Calculated properties

[transition-state theory on rev-vdW-DF2//r2SCAN+rVV10] bare W(110), MoOF4 adsorbed, 1.13 nm² cell (remark: this method missed its lab check on desorption; the adsorbed molecule has a nearly broken bond): activation energy of non-dissociative desorption at 250 °C (Arrhenius) = 3.48 eV, log10 of the first-order rate constant for molecular desorption in s⁻¹ at 150 °C = -23.7, log10 of the first-order rate constant for molecular desorption in s⁻¹ at 250 °C = -15.8, log10 of the first-order rate constant for molecular desorption in s⁻¹ at 350 °C = -10.4, log10 of the first-order rate constant for molecular desorption in s⁻¹ at 450 °C = -6.5
[transition-state theory on HSE06-D3(BJ)//r2SCAN+rVV10] amorphous WO₃ slab with a surface OH density of 4.1 per nm², modeling the native oxide on tungsten, bis(ethylcyclopentadienyl)ruthenium adsorbed on a full inhibitor layer of trimethoxy(propyl)silane (bound by Si(nPr)(OMe)3 + H* → SiC5H13O2* + CH4O; 2.0 per nm²), 1.46 nm² cell (remark: not checked against measurements; one patch of a glass that a learned potential made; with estimated vibrations): activation energy of non-dissociative desorption at 250 °C (Arrhenius) = 0.76 eV, log10 of the first-order rate constant for molecular desorption in s⁻¹ at 150 °C = 9.1, log10 of the first-order rate constant for molecular desorption in s⁻¹ at 250 °C = 10.9, log10 of the first-order rate constant for molecular desorption in s⁻¹ at 350 °C = 12.0
[transition-state theory on r2SCAN+rVV10] bare ruthenium(0001), tricarbonyl(1,3-cyclohexadiene)ruthenium adsorbed on a full inhibitor layer of butanal (bound by butanal → C4H7O* + ½ H2; 3.8 per nm²), 1.57 nm² cell (remark: not checked against measurements; with estimated vibrations): activation energy of non-dissociative desorption at 250 °C (Arrhenius) = 0.64 eV, log10 of the attempt frequency for molecular desorption in s⁻¹ at 250 °C = 18.1, log10 of the first-order rate constant for molecular desorption in s⁻¹ at 150 °C = 10.4, log10 of the first-order rate constant for molecular desorption in s⁻¹ at 250 °C = 11.9, log10 of the first-order rate constant for molecular desorption in s⁻¹ at 350 °C = 12.8
[transition-state theory on HSE06-D3(BJ)//r2SCAN+rVV10] amorphous SiO₂ with 4.1 OH per 100 Å² of surface, HfCl4 adsorbed on a full inhibitor layer of butyltrihydroxysilane (bound by Si(nBu)(OH)3 + H* → SiC4H11O2* + H2O; 2.8 per nm²), 1.45 nm² cell (remark: not checked against measurements; one patch of a glass that a learned potential made; the slab has a lower form; with estimated vibrations): activation energy of non-dissociative desorption at 250 °C (Arrhenius) = 1.61 eV, log10 of the first-order rate constant for molecular desorption in s⁻¹ at 150 °C = -1.8, log10 of the first-order rate constant for molecular desorption in s⁻¹ at 250 °C = 1.9, log10 of the first-order rate constant for molecular desorption in s⁻¹ at 350 °C = 4.4
[transition-state theory on optB88-vdW//r2SCAN+rVV10] amorphous Si₃N₄ with 4.3×10¹⁴ cm⁻² NH₂ and 4.3×10¹⁴ cm⁻² NH, MoO2Cl2 adsorbed on a full inhibitor layer of benzenethiol (bound by PhSH + NH2* → C6H5S* + NH3; 3.4 per nm²), 1.16 nm² cell (remark: not checked against measurements; one patch of a glass that a learned potential made; the slab has a lower form; with estimated vibrations): activation energy of non-dissociative desorption at 400 °C (Arrhenius) = 0.63 eV, log10 of the first-order rate constant for molecular desorption in s⁻¹ at 250 °C = 11.5, log10 of the first-order rate constant for molecular desorption in s⁻¹ at 400 °C = 12.9
[transition-state theory on HSE06-D3(BJ)//r2SCAN+rVV10] amorphous Al2O3 with 7.2 OH per nm², isopropanol adsorbed, 1.11 nm² cell (remark: not checked against measurements; one patch of a glass that a learned potential made; the slab has a lower form): activation energy of non-dissociative desorption at 250 °C (Arrhenius) = 1.06 eV, log10 of the first-order rate constant for molecular desorption in s⁻¹ at 150 °C = 4.6, log10 of the first-order rate constant for molecular desorption in s⁻¹ at 250 °C = 7.0, log10 of the first-order rate constant for molecular desorption in s⁻¹ at 350 °C = 8.6, log10 of the first-order rate constant for molecular desorption in s⁻¹ at 450 °C = 9.8
[transition-state theory on rev-vdW-DF2//r2SCAN+rVV10] bare Mo(110), tetrakis(dimethylamido)hafnium adsorbed, 1.12 nm² cell (remark: this method missed its lab check on desorption): activation energy of non-dissociative desorption at 250 °C (Arrhenius) = 3.23 eV, log10 of the first-order rate constant for molecular desorption in s⁻¹ at 150 °C = -15.3, log10 of the first-order rate constant for molecular desorption in s⁻¹ at 250 °C = -7.9, log10 of the first-order rate constant for molecular desorption in s⁻¹ at 350 °C = -3.0, log10 of the first-order rate constant for molecular desorption in s⁻¹ at 450 °C = 0.6
[transition-state theory on r2SCAN+rVV10] amorphous Ta2O5 with 4.7 OH per nm², carrying the product of O-H* + Ru(dmbd)(CO)3 → O-Ru(CO)3(dmbd·H)*, H2 adsorbed, 1.27 nm² cell (remark: not checked against measurements; one patch of a glass that a learned potential made; the precursor's own reaction is doubtful; the slab has a lower form): activation energy of non-dissociative desorption at 250 °C (Arrhenius) = 0.02 eV, log10 of the attempt frequency for molecular desorption in s⁻¹ at 250 °C = 12.6, log10 of the first-order rate constant for molecular desorption in s⁻¹ at 150 °C = 12.4, log10 of the first-order rate constant for molecular desorption in s⁻¹ at 250 °C = 12.4, log10 of the first-order rate constant for molecular desorption in s⁻¹ at 350 °C = 12.5, log10 of the first-order rate constant for molecular desorption in s⁻¹ at 450 °C = 12.5
[transition-state theory on rev-vdW-DF2//r2SCAN+rVV10] amorphous MoO3 with 4.1 OH per nm² (a model of molybdenum's native oxide), bis(cyclopentadienyl)dimethylhafnium adsorbed, 1.46 nm² cell (remark: not checked against measurements; one patch of a glass that a learned potential made): activation energy of non-dissociative desorption at 250 °C (Arrhenius) = 0.66 eV, log10 of the first-order rate constant for molecular desorption in s⁻¹ at 150 °C = 10.3, log10 of the first-order rate constant for molecular desorption in s⁻¹ at 250 °C = 11.8, log10 of the first-order rate constant for molecular desorption in s⁻¹ at 350 °C = 12.8
[transition-state theory on r2SCAN+rVV10] Si₀.₅Ge₀.₅(100)(2×1) at 1 ML H coverage (one H on each dimer atom), HfCl4 adsorbed, 1.22 nm² cell (remark: not checked against measurements; one random arrangement of the alloy): activation energy of non-dissociative desorption at 250 °C (Arrhenius) = 0.40 eV, log10 of the attempt frequency for molecular desorption in s⁻¹ at 250 °C = 16.3, log10 of the first-order rate constant for molecular desorption in s⁻¹ at 150 °C = 11.4, log10 of the first-order rate constant for molecular desorption in s⁻¹ at 250 °C = 12.4, log10 of the first-order rate constant for molecular desorption in s⁻¹ at 350 °C = 13.0
[transition-state theory on rev-vdW-DF2//r2SCAN+rVV10] bare copper(111), RuO4 adsorbed on a full inhibitor layer of 2,2,6,6-tetramethyl-3,5-heptanedione (enol) (bound by Hthd → C11H19O2* + ½ H2; 1.3 per nm²), less one molecule per cell,, 1.48 nm² cell (remark: not checked against measurements; a better pose may have been missed; the inhibitors move aside, over an unknown barrier; with estimated vibrations): activation energy of non-dissociative desorption at 250 °C (Arrhenius) = 2.89 eV, log10 of the first-order rate constant for molecular desorption in s⁻¹ at 150 °C = -17.4, log10 of the first-order rate constant for molecular desorption in s⁻¹ at 250 °C = -10.8, log10 of the first-order rate constant for molecular desorption in s⁻¹ at 350 °C = -6.4
[transition-state theory on ωB97M-V//r2SCAN+rVV10] amorphous HfO₂ with 6.7 OH per 100 Å² of surface, (cyclopentadienyl)tris(dimethylamido)hafnium adsorbed on a full inhibitor layer of ethanethiol (bound by EtSH + OH* → C2H5S* + H2O; 3.3 per nm²), less one molecule per cell,, 1.19 nm² cell (remark: not checked against measurements; one patch of a glass that a learned potential made; with estimated vibrations): activation energy of non-dissociative desorption at 250 °C (Arrhenius) = 1.29 eV, log10 of the first-order rate constant for molecular desorption in s⁻¹ at 150 °C = 3.8, log10 of the first-order rate constant for molecular desorption in s⁻¹ at 250 °C = 6.7, log10 of the first-order rate constant for molecular desorption in s⁻¹ at 350 °C = 8.7
[transition-state theory on HSE06-D3(BJ)//r2SCAN+rVV10] amorphous TiO₂ with 4.1 OH per 100 Å² of surface, H2 adsorbed on a full inhibitor layer of aniline (bound by aniline + OH* → C6H6N* + H2O; 2.7 per nm²), 1.46 nm² cell (remark: r2SCAN+rVV10 missed its lab check on layers' densities and losses; one patch of a glass that a learned potential made): activation energy of non-dissociative desorption at 250 °C (Arrhenius) = 0.08 eV, log10 of the first-order rate constant for molecular desorption in s⁻¹ at 150 °C = 12.3, log10 of the first-order rate constant for molecular desorption in s⁻¹ at 250 °C = 12.5, log10 of the first-order rate constant for molecular desorption in s⁻¹ at 350 °C = 12.6, log10 of the first-order rate constant for molecular desorption in s⁻¹ at 450 °C = 12.6
[transition-state theory on r2SCAN+rVV10] AlN(0001) with a mixed 3:1 NH₂:NH₃ termination, one group on every top Al atom, (benzene)(1,3-cyclohexadiene)ruthenium adsorbed, 1.00 nm² cell (remark: not checked against measurements; the polar slab has an unscreened field): activation energy of non-dissociative desorption at 250 °C (Arrhenius) = 0.52 eV, log10 of the attempt frequency for molecular desorption in s⁻¹ at 250 °C = 17.3, log10 of the first-order rate constant for molecular desorption in s⁻¹ at 150 °C = 11.1, log10 of the first-order rate constant for molecular desorption in s⁻¹ at 250 °C = 12.3, log10 of the first-order rate constant for molecular desorption in s⁻¹ at 350 °C = 13.1
[transition-state theory on rev-vdW-DF2//r2SCAN+rVV10] TiN(100) (clean surface), tricarbonyl(trimethylenemethane)ruthenium adsorbed on a full inhibitor layer of N,N-dimethylaniline (bound by PhNMe2 → C8H10N* + ½ H2; 2.2 per nm²), less one molecule per cell,, 1.78 nm² cell (remark: not checked against measurements; its electronic state is in doubt; with estimated vibrations): activation energy of non-dissociative desorption at 250 °C (Arrhenius) = 0.82 eV, log10 of the first-order rate constant for molecular desorption in s⁻¹ at 150 °C = 9.6, log10 of the first-order rate constant for molecular desorption in s⁻¹ at 250 °C = 11.5, log10 of the first-order rate constant for molecular desorption in s⁻¹ at 350 °C = 12.7